rev-vdW-DF2 with HSE06 band edges gives interstitial Cu in rhombohedral YOF (R-3m) (with the pure elements as reservoirs) (remark: a lower state may be missing; not checked against measurements) an energy of defect formation with the Fermi level at the gap centre of 3.20 eV and a most stable charge state with the Fermi level at midgap of 1 e.

B3LYP-D4/C-PCM with no outer waters gives aqueous-phase [Ga(C3H4N2)(OH)(H2O)4]2+ (octahedral, singlet, ligand bound by 1 ring N, protonated at ring N; ligand, in any protonation state: pyrazole) a Ga-N(ring) coordination bond length of 2.018 Å, a bond distance between gallium and the hydroxyl oxygen of 1.863 Å, a shortest Ga–O_w bond distance of 2.057 Å and a maximum Ga–O distance to coordinated water of 2.066 Å.